DFT results

1. W5V4 (010) (C2/m, no. 12), slab thickness = 4.3 Å: r²SCAN+SOC density of states within about 0.2 eV of the Fermi energy 1.347 states/eV per atom